Relaxed structures from a DFT study of Cl on O's site next to a vacancy of O in Cu2O (Pn-3m)

They can include metastable forms and reference structures, such as a clean host or a free molecule. Learned potentials proposed many of the starting structures, and made any amorphous part.

A periodic cell (ClCu80O38, net moment 1 μB), relaxed in r2SCAN:
119
Lattice="-8.4939 4.2469 8.4939 8.4939 -8.4939 4.2469 8.4939 4.2469 8.4939" pbc="T T T"
Cu 1.103 -1.045 1.057
O 2.115 -2.15 2.148
Cu 3.143 -1.086 3.252
Cu 1.174 1.062 3.303
O 4.182 -4.223 4.284
O 4.159 0.02 4.317
O 0.372 -0.028 4.572
Cu 7.469 -7.428 5.243
Cu 3.122 1.311 5.185
Cu 5.259 -5.336 5.279
Cu 2.785 -3.392 5.304
Cu 7.406 -3.089 5.324
Cu 5.259 -1.08 5.31
Cu 1.169 -1.589 5.402
Cu -0.896 1.026 5.418
O 6.338 -6.43 6.309
O -2.114 2.098 6.32
O 2.052 2.365 6.305
O 6.317 -2.078 6.446
O 6.249 2.087 6.537
Cu 2.891 -1.932 7.141
Cu 7.362 -5.297 7.332
Cu 9.521 -3.119 7.348
Cu 5.216 -3.213 7.393
Cu -0.983 -1.074 7.411
Cu -3.161 1.048 7.417
Cu 0.943 1.306 7.385
Cu -5.329 3.177 7.439
Cu -1.061 3.153 7.429
Cu 7.425 3.189 7.448
Cu 3.176 3.346 7.394
Cu 7.324 -0.97 7.552
Cl 3.459 0.094 7.708
Cu 5.606 1.107 8.092
O 4.193 -4.328 8.445
O 8.385 -4.16 8.354
O 0.053 0.047 8.443
O 8.516 0.055 8.545
O 0.002 4.21 8.519
O 4.364 4.172 8.546
O -4.283 4.205 8.559
Cu 5.289 -5.355 9.514
Cu 9.472 -5.148 9.452
Cu 3.152 -3.207 9.468
Cu 7.315 -3.181 9.484
Cu 11.711 -3.189 9.542
Cu 1.055 -1.058 9.528
Cu 1.145 3.119 9.5
Cu 9.584 -1.05 9.557
Cu -1.029 1.049 9.553
Cu -3.188 3.145 9.6
Cu 7.529 1.168 9.686
Cu 5.46 3.176 9.686
Cu 5.597 -0.543 9.825
Cu 3.849 1.103 9.85
O 2.262 2.036 10.5
O 6.23 -2.188 10.572
O 2.211 -2.061 10.561
O 10.624 -2.143 10.612
O -2.105 2.079 10.647
O 6.632 2.32 10.876
Cu 1.138 -3.131 11.632
Cu 3.306 -0.976 11.591
Cu 1.129 1.089 11.604
Cu 3.221 3.135 11.638
Cu 5.247 -3.247 11.698
Cu 9.543 -3.201 11.686
Cu 13.877 -3.227 11.704
Cu 7.373 -1.228 11.659
Cu 11.68 -1.067 11.679
Cu -1.022 -1.01 11.661
Cu 9.557 1.003 11.709
Cu -3.21 1.055 11.72
Cu -1.117 3.19 11.744
Cu -3.236 5.278 11.734
Cu 0.996 5.268 11.701
Cu 5.292 5.275 11.669
Cu 5.45 1.154 11.771
Cu 7.736 3.289 11.959
O 0.076 -4.226 12.684
O 8.433 -0.123 12.672
O -0.008 0.13 12.709
O 4.324 0.031 12.768
O 4.247 4.208 12.754
O -0.101 4.297 12.82
Cu 9.509 -1.177 13.747
Cu 11.714 -3.289 13.806
Cu 3.131 -3.181 13.814
Cu 7.416 -3.24 13.836
Cu 5.309 -1.092 13.847
Cu 1.014 -0.988 13.763
Cu 7.479 1.003 13.801
Cu 3.221 1.085 13.804
Cu 1.036 3.24 13.813
Cu 5.341 3.173 13.828
Cu 3.175 5.297 13.791
Cu -1.173 5.33 13.921
O 10.571 -2.25 14.816
O 2.047 -2.084 14.825
O 2.148 2.179 14.831
O 2.107 6.395 14.825
O 6.349 -2.181 14.912
O 6.428 2.095 14.868
Cu 9.553 0.857 15.512
Cu 3.164 -1.06 15.902
Cu 7.419 -1.08 15.938
Cu 11.602 -1.119 15.852
Cu 5.351 1.043 15.936
Cu 3.215 3.207 15.93
Cu 1.064 5.341 15.926
O 8.519 0.037 16.903
O 4.274 -0.027 16.976
O 4.288 4.245 17.01
Cu 9.539 -1.038 17.996
Cu 7.486 1.083 18.012
Cu 5.248 -1.107 18.135
Cu 5.349 3.166 18.067
Cu 3.209 5.305 18.069
O 6.427 2.108 19.127

A periodic cell (ClCu80O38, charge -1), relaxed in r2SCAN:
119
Lattice="-8.4939 4.2469 8.4939 8.4939 -8.4939 4.2469 8.4939 4.2469 8.4939" pbc="T T T"
Cu 1.131 -1.024 0.966
O 2.096 -2.102 2.135
Cu 1.127 1.093 3.115
Cu 3.209 -1.06 3.201
O 0.036 0.066 4.191
O 4.211 -4.293 4.294
O 4.335 -0.035 4.272
Cu 7.557 -7.452 5.168
Cu 5.334 -5.36 5.293
Cu 7.454 -3.275 5.305
Cu 3.141 -3.19 5.314
Cu 5.352 -1.133 5.349
Cu 1.077 -1.022 5.256
Cu -1.039 1.12 5.263
Cu 3.251 1.056 5.292
O 6.477 -6.426 6.27
O 2.05 -2.132 6.349
O -2.127 2.161 6.325
O 2.167 2.159 6.303
O 6.362 -2.257 6.409
O 6.291 2.113 6.413
Cu 7.492 -5.325 7.351
Cu 9.577 -3.177 7.399
Cu -3.158 1.077 7.421
Cu 1.141 1.111 7.416
Cu -1.067 3.217 7.423
Cu 3.207 3.191 7.425
Cu 7.45 3.191 7.39
Cu 5.215 -3.2 7.521
Cu 3.093 -1.126 7.512
Cu 7.382 -1.119 7.456
Cu -0.976 -0.909 7.474
Cu 5.245 1.018 7.477
Cu -5.31 3.001 7.455
O 8.479 -4.223 8.455
O 8.439 0.005 8.479
O -4.164 3.946 8.548
O 4.256 4.221 8.539
O -0.014 4.264 8.541
O 4.086 -4.144 8.628
O 4.189 -0.049 8.56
O 0.17 0.055 8.55
Cu 2.483 -3.249 9.29
Cu 0.783 -1.597 9.322
Cu 9.564 -5.281 9.506
Cu 11.649 -3.184 9.537
Cu 9.515 -1.048 9.544
Cu 5.209 -5.237 9.608
Cu 7.417 -3.185 9.554
Cu 5.347 -1.075 9.57
Cu -0.925 1.037 9.636
Cu 7.385 1.036 9.593
Cu 3.233 1.093 9.645
Cu 1.081 3.231 9.596
Cu 5.33 3.165 9.61
Cu -3.09 2.985 9.658
O 10.578 -2.124 10.604
O 6.343 -2.184 10.665
O 6.36 2.096 10.697
O 2.18 2.21 10.665
O -2 2.013 10.766
Cu 0.765 -3.253 10.999
Cl 3.118 -2.164 11.507
Cu -3.309 5.307 11.528
Cu -0.946 -1.153 11.573
Cu 5.377 5.359 11.645
Cu 5.433 -3.463 11.707
Cu 9.529 -3.175 11.698
Cu 13.784 -3.212 11.684
Cu 7.371 -1.055 11.689
Cu 11.646 -1.08 11.686
Cu 1.154 1.101 11.722
Cu 9.51 1.082 11.672
Cu 7.461 3.211 11.661
Cu 1.074 5.356 11.69
Cu -3.147 0.987 11.774
Cu -0.985 3.161 11.781
Cu 3.27 3.246 11.755
Cu 3.479 -0.104 12.017
Cu 5.324 1.337 12.121
O 0.138 -4.215 12.562
O 0.057 -0.028 12.68
O 8.426 0.038 12.737
O 0.028 4.307 12.795
O 4.299 4.392 12.785
Cu 7.246 -3.154 13.666
Cu 5.209 -0.475 13.729
Cu 11.684 -3.17 13.816
Cu 1.125 -1.054 13.779
Cu 9.517 -1.03 13.784
Cu 7.388 1.134 13.821
Cu 3.61 1.347 13.841
Cu 1.104 3.227 13.841
Cu 3.141 5.419 13.788
Cu 3.247 -3.474 13.9
Cu 5.371 3.343 13.873
Cu -1.097 5.319 13.857
O 5.96 -2.101 14.485
O 2.226 -2.158 14.769
O 10.615 -2.076 14.847
O 1.985 6.433 14.8
O 2.176 2.124 14.852
O 6.434 2.272 14.945
Cu 7.094 -1.186 15.604
Cu 3.221 -1.044 15.843
Cu 9.387 0.961 15.802
Cu 5.314 1.134 15.909
Cu 3.187 3.205 15.946
Cu 0.984 5.336 15.895
Cu 11.615 -0.992 15.979
O 8.183 -0.216 16.686
O 4.236 0.029 16.95
O 4.258 4.273 17.001
Cu 9.368 -1.076 17.886
Cu 7.276 0.933 17.893
Cu 5.265 -1.063 18.041
Cu 5.277 3.171 18.066
Cu 3.159 5.309 18.069
O 6.337 2.07 19.077

A periodic cell (ClCu80O38, charge +1), relaxed in HSEsol:
119
Lattice="-8.4545 4.2272 8.4545 8.4545 -8.4545 4.2272 8.4545 4.2272 8.4545" pbc="T T T"
Cu 1.009 -1.16 1.147
O 2.161 -2.144 2.161
Cu 3.206 -1.05 3.189
Cu 1.043 1.036 3.179
O 4.23 -4.238 4.221
O -0.03 -0.037 4.205
O 4.271 0.034 4.207
Cu 7.458 -3.176 5.247
Cu 5.293 -5.291 5.275
Cu 3.17 -3.178 5.278
Cu 1.047 -1.066 5.273
Cu 5.328 -1.033 5.257
Cu -1.048 1.045 5.28
Cu 3.204 1.082 5.26
Cu 7.324 -7.475 5.363
O 2.107 -2.12 6.34
O 6.41 -2.09 6.292
O 6.275 2.039 6.317
O 2.161 2.162 6.305
O 6.337 -6.324 6.37
O -2.081 2.103 6.371
Cu 5.38 -3.212 7.298
Cu 9.591 -3.18 7.333
Cu 1.031 1.168 7.333
Cu 7.432 -5.268 7.392
Cu 1.065 -3.172 7.41
Cu 3.153 -1.076 7.41
Cu -1.1 -0.974 7.365
Cu 7.422 -1.042 7.401
Cu 5.235 1.001 7.417
Cu -3.18 1.056 7.4
Cu 7.293 3.047 7.443
Cu -5.306 3.168 7.391
Cu -1.064 3.209 7.42
Cu 3.214 3.181 7.402
O 4.358 -4.356 8.297
O 8.501 -4.187 8.413
O -0.109 0.183 8.368
O 4.185 -0.042 8.509
O 8.42 0.027 8.503
O 4.284 4.19 8.49
O 8.31 4.049 8.579
Cu 3.339 -3.291 9.371
Cu 0.947 -0.86 9.427
Cu 5.363 -5.352 9.456
Cu 9.549 -5.242 9.479
Cu 7.434 -3.157 9.489
Cu 11.621 -3.162 9.512
Cu 5.277 -1.066 9.55
Cu 9.495 -1.049 9.523
Cu 3.16 1.056 9.546
Cu -1.142 1.186 9.495
Cu -3.215 3.241 9.515
Cu 1.026 3.216 9.523
Cu 7.323 1.016 9.599
Cu 5.259 3.09 9.595
O 6.355 -2.13 10.561
O 10.554 -2.116 10.569
O 2.094 2.134 10.556
O -2.171 2.202 10.607
Cl 2.213 -2.034 10.682
O 6.224 1.989 10.7
Cu 9.487 -3.151 11.64
Cu 13.756 -3.186 11.638
Cu 5.28 -3.142 11.627
Cu -1.051 -1.069 11.612
Cu 11.62 -1.065 11.621
Cu 7.353 -1.044 11.648
Cu -3.191 1.085 11.637
Cu 1.088 1.054 11.625
Cu 3.18 3.133 11.642
Cu 1.053 5.253 11.634
Cu 5.287 5.268 11.636
Cu -3.172 5.361 11.591
Cu 9.524 1.041 11.652
Cu 7.332 3.099 11.657
Cu -1.058 3.206 11.659
Cu 0.922 -3.331 11.787
Cu 5.214 0.954 11.944
Cu 3.537 -0.758 12.029
O 4.183 -4.182 12.646
O 0.049 -0.041 12.65
O 8.409 -4.165 12.721
O 8.433 0.001 12.692
O 0.046 4.197 12.733
O 4.227 4.204 12.69
Cu 11.63 -3.213 13.727
Cu 3.17 -3.134 13.743
Cu 7.341 -3.081 13.75
Cu 1.098 -1.059 13.742
Cu 9.485 -1.08 13.728
Cu 5.24 -0.748 13.709
Cu 3.487 0.971 13.687
Cu 7.367 1.048 13.736
Cu 1.136 3.109 13.73
Cu 5.273 3.13 13.732
Cu 3.163 5.258 13.749
Cu -1.057 5.242 13.751
O 6.267 -1.979 14.746
O 2.24 2.011 14.692
O 10.532 -2.167 14.758
O 2.112 -2.119 14.822
O 6.352 2.119 14.81
O 2.102 6.321 14.805
Cu 11.661 -1.145 15.762
Cu 3.196 -1.032 15.824
Cu 7.377 -1.018 15.848
Cu 5.277 1.056 15.834
Cu 3.188 3.121 15.8
Cu 1.039 5.276 15.879
O 4.234 0.017 16.907
O 8.469 0.005 16.931
O 4.202 4.207 16.879
Cu 5.264 -1.077 17.954
Cu 9.51 -1.07 17.98
Cu 7.403 1.06 17.978
Cu 5.264 3.17 17.956
Cu 3.175 5.258 17.968
O 6.333 2.116 19.016

A periodic cell (ClCu80O38, net moment 1 μB), relaxed in HSEsol:
119
Lattice="-8.4545 4.2272 8.4545 8.4545 -8.4545 4.2272 8.4545 4.2272 8.4545" pbc="T T T"
Cu 1.091 -1.037 1.077
O 2.096 -2.152 2.141
Cu 3.136 -1.113 3.238
Cu 1.18 1.054 3.298
O 4.154 -4.235 4.24
O 4.19 -0.025 4.266
O 0.312 -0.007 4.522
Cu 2.742 -3.383 5.203
Cu 7.443 -7.354 5.283
Cu 5.253 -5.278 5.275
Cu 7.393 -3.143 5.306
Cu 5.264 -1.102 5.283
Cu 3.175 1.129 5.277
Cu 1.134 -1.532 5.352
Cu -0.916 1.048 5.393
O 6.345 -6.318 6.33
O -2.112 2.107 6.307
O 6.329 -2.102 6.39
O 6.344 2.13 6.412
O 2.174 2.189 6.403
Cu 2.814 -1.947 7.047
Cu 7.403 -5.276 7.407
Cu 5.245 -3.218 7.356
Cu 9.506 -3.172 7.414
Cu -0.991 -1.098 7.363
Cu -3.163 1.056 7.383
Cu 1.042 1.139 7.407
Cu -5.295 3.182 7.393
Cu -1.06 3.153 7.391
Cu 7.448 3.218 7.398
Cu 7.355 -1.004 7.454
Cu 3.268 3.198 7.475
Cl 3.763 -0.26 7.972
Cu 5.516 1.351 7.96
O 4.18 -4.274 8.406
O 0.017 0.004 8.427
O 8.453 -4.226 8.483
O 8.431 0.055 8.503
O -4.221 4.225 8.456
O -0.002 4.198 8.468
O 4.339 4.26 8.522
Cu 5.268 -5.301 9.476
Cu 3.135 -3.206 9.463
Cu 7.316 -3.162 9.458
Cu 11.638 -3.188 9.498
Cu 1.052 -1.074 9.484
Cu 9.493 -1.058 9.507
Cu -1.057 1.033 9.506
Cu -3.174 3.149 9.514
Cu 1.082 3.146 9.521
Cu 9.542 -5.247 9.555
Cu 7.443 1.167 9.619
Cu 5.432 3.264 9.644
Cu 5.446 -0.465 9.674
Cu 3.728 1.353 9.739
O 6.167 -2.1 10.408
O 2.172 -2.074 10.534
O 10.551 -2.144 10.544
O -2.135 2.069 10.576
O 2.169 2.113 10.57
O 6.568 2.331 10.79
Cu 7.278 -1.148 11.51
Cu 5.217 -3.166 11.553
Cu 9.494 -3.2 11.614
Cu 13.808 -3.151 11.63
Cu 1.115 -3.123 11.613
Cu 11.611 -1.089 11.607
Cu -1.026 -1.038 11.605
Cu 3.23 -0.985 11.573
Cu -3.218 1.031 11.639
Cu 9.474 0.989 11.618
Cu 1.087 1.074 11.619
Cu -1.098 3.142 11.646
Cu -3.213 5.244 11.637
Cu 1.001 5.247 11.631
Cu 5.303 5.314 11.645
Cu 5.392 1.172 11.666
Cu 3.173 3.201 11.658
Cu 7.656 3.297 11.87
O 8.356 -0.121 12.576
O 0.064 -4.181 12.687
O 0.001 0.04 12.682
O 4.274 0.066 12.659
O -0.057 4.215 12.715
O 4.249 4.256 12.714
Cu 3.166 -3.169 13.737
Cu 7.361 -3.212 13.735
Cu 9.42 -1.162 13.657
Cu 5.265 -1.059 13.721
Cu 1.048 -1.036 13.738
Cu 7.397 0.991 13.692
Cu 3.185 1.079 13.738
Cu 11.64 -3.182 13.751
Cu 1.031 3.17 13.758
Cu 5.316 3.184 13.758
Cu -1.094 5.286 13.789
Cu 3.161 5.305 13.754
O 6.285 -2.156 14.783
O 10.493 -2.165 14.758
O 2.098 -2.111 14.789
O 2.107 2.114 14.804
O 6.381 2.08 14.77
O 2.082 6.368 14.788
Cu 9.432 0.846 15.41
Cu 3.178 -1.065 15.848
Cu 7.36 -1.097 15.828
Cu 11.539 -1.057 15.784
Cu 5.312 1.04 15.843
Cu 3.172 3.171 15.856
Cu 1.036 5.313 15.867
O 8.461 -0.011 16.808
O 4.257 -0.018 16.906
O 4.24 4.227 16.908
Cu 9.488 -1.051 17.914
Cu 7.438 1.05 17.9
Cu 5.299 -1.068 17.999
Cu 5.313 3.163 17.951
Cu 3.172 5.273 17.973
O 6.4 2.109 18.988

A periodic cell (ClCu80O38, charge -1), relaxed in HSEsol:
119
Lattice="-8.4545 4.2272 8.4545 8.4545 -8.4545 4.2272 8.4545 4.2272 8.4545" pbc="T T T"
Cu 1.083 -1.012 0.971
O 2.064 -2.085 2.112
Cu 1.118 1.09 3.132
Cu 3.171 -1.06 3.175
O 4.281 -0.036 4.238
O 0.038 0.068 4.204
O 4.195 -4.277 4.257
Cu 7.49 -7.398 5.175
Cu 5.305 -5.324 5.276
Cu 3.129 -3.191 5.282
Cu 7.418 -3.238 5.284
Cu 5.307 -1.114 5.31
Cu 1.066 -1.03 5.254
Cu 3.216 1.048 5.267
Cu -1.038 1.119 5.256
O 6.425 -6.373 6.277
O 2.053 -2.138 6.318
O 2.151 2.14 6.291
O -2.128 2.158 6.299
O 6.335 -2.21 6.366
O 6.273 2.103 6.37
Cu 7.442 -5.282 7.349
Cu 9.547 -3.149 7.375
Cu 7.359 -1.095 7.411
Cu -0.972 -0.944 7.445
Cu 5.233 1.019 7.43
Cu -3.155 1.091 7.395
Cu 1.129 1.092 7.394
Cu -5.308 3.043 7.391
Cu -1.062 3.191 7.39
Cu 3.192 3.175 7.391
Cu 7.401 3.185 7.355
Cu 5.209 -3.186 7.451
Cu 3.092 -1.123 7.461
O 8.459 -4.196 8.425
O 8.399 0.011 8.449
O 4.091 -4.157 8.529
O 0.145 0.041 8.508
O 4.18 -0.047 8.498
O -4.164 3.958 8.494
O -0.007 4.231 8.489
O 4.238 4.21 8.484
Cu 2.545 -3.248 9.277
Cu 0.841 -1.568 9.296
Cu 9.528 -5.257 9.473
Cu 5.202 -5.222 9.529
Cu 7.391 -3.167 9.511
Cu 11.608 -3.162 9.49
Cu 5.28 -1.077 9.549
Cu 9.469 -1.044 9.502
Cu 7.363 1.062 9.545
Cu 1.07 3.189 9.542
Cu -0.946 1.027 9.577
Cu 3.189 1.061 9.563
Cu -3.097 2.991 9.589
Cu 5.308 3.17 9.555
O 10.53 -2.117 10.549
O 6.319 -2.165 10.606
O 6.346 2.124 10.638
O 2.153 2.151 10.603
O -2.018 2.014 10.685
Cu 0.821 -3.243 11
Cl 3.071 -2.108 11.485
Cu -0.973 -1.131 11.55
Cu -3.287 5.271 11.486
Cu 9.487 -3.169 11.634
Cu 13.73 -3.191 11.62
Cu 11.591 -1.079 11.624
Cu 7.322 -1.041 11.643
Cu 9.462 1.076 11.617
Cu 7.434 3.221 11.615
Cu 1.043 5.308 11.624
Cu 5.332 5.328 11.603
Cu 5.365 -3.386 11.653
Cu -3.145 0.983 11.694
Cu 1.115 1.067 11.651
Cu -1.008 3.148 11.701
Cu 3.24 3.181 11.688
Cu 3.481 -0.069 11.942
Cu 5.349 1.325 12.056
O 0.089 -4.183 12.528
O 0.044 -0.032 12.644
O 8.392 0.03 12.68
O 0.014 4.259 12.727
O 4.263 4.326 12.709
Cu 7.237 -3.161 13.617
Cu 5.183 -0.547 13.643
Cu 11.622 -3.168 13.744
Cu 1.127 -1.058 13.713
Cu 9.465 -1.044 13.723
Cu 3.128 5.355 13.719
Cu 3.231 -3.388 13.799
Cu 7.379 1.122 13.765
Cu 3.598 1.328 13.807
Cu 1.094 3.2 13.772
Cu 5.348 3.32 13.803
Cu -1.096 5.291 13.768
O 5.983 -2.107 14.459
O 2.204 -2.14 14.735
O 1.993 6.376 14.731
O 10.549 -2.097 14.773
O 2.175 2.134 14.795
O 6.401 2.245 14.86
Cu 7.097 -1.189 15.566
Cu 3.218 -1.026 15.772
Cu 9.365 0.958 15.753
Cu 5.31 1.125 15.847
Cu 0.985 5.305 15.826
Cu 11.564 -1.018 15.873
Cu 3.178 3.214 15.878
O 8.174 -0.216 16.634
O 4.232 0.035 16.872
O 4.241 4.269 16.934
Cu 9.343 -1.087 17.819
Cu 7.292 0.952 17.828
Cu 5.256 -1.055 17.95
Cu 5.272 3.171 17.976
Cu 3.142 5.303 17.985
O 6.32 2.071 18.987
